[PET-OMat-S+D3(BJ) (machine-learned potential)] MgZnSe2 in P3m1: volume = 24.3 Å³ per atom
[PBEsol] Al2CoNi in P4/mmm: volume = 11.5 Å³ per atom
[PBE] NbVP2 in Imm2: volume = 14.7 Å³ per atom
[Stillinger-Weber (force field)] Zn5S2Se2Te in Imm2: volume = 22.8 Å³ per atom